| formula | symmetry | case | functional | remark | calculated width of the largest electronic gap close to EF [eV] | calculated electronic gap between occupied and empty levels [eV] |
|---|---|---|---|---|---|---|
| orthorhombic KLaTi₂O₆ | Imm2 | Ba substitutional on La (Ba_La), 1 out of 4 | r²SCAN+D3(BJ) | doubtful: the moment doesn't fit the electron count, so bands are partly filled on this k-mesh | 2.312 | 0.000 |
| tetragonal SrBeAsH | P4/nmm | neutral native H interstitial (Hᵢ), supercell of 32 atoms | hybrid DFT (HSE06) | - | 1.559 | 0.000 |